First-principles data

Within r2SCAN+D3(BJ), a substitutional As impurity at the P site (next to 1 Mo, 4 Ta and 1 W) in ordered TaW0.5Mo0.5P2 (space group Amm2) (sublattice concentration 1/12) is found to have a density of states within about 0.4 eV of the Fermi energy of 0.323 states/eV per atom.
Within LDA, a neutral Al monovacancy (site 3 of 3) in ordered Ga0.25Al0.75As (space group P1) (32-atom simulation cell, with respect to the elemental phases) (remark: doubtful: it includes the strain energy of another functional's geometry) is found to have a defect formation energy of 4.25 eV.